Q: What does r2SCAN+rVV10 give for a shorted capacitor of wurtzite AlN (0001) between Al(111) electrodes (8 cation planes thick, fcc Al strained to fit the film, abrupt single-domain model, polarized from bottom to top, with one N moved from the film's outermost layer into the electrode at the bottom interface, one per 58 Å², neutral cell) (remark: not checked against measurements; an electrode reconstructed)?
A: The minimum vacancy–nitrogen separation after structural relaxation is 2.94 Å, the minimum vacancy–aluminum separation after structural relaxation is 1.77 Å and the distance from the moved N to the nearest Al (after relaxation) is 1.89 Å.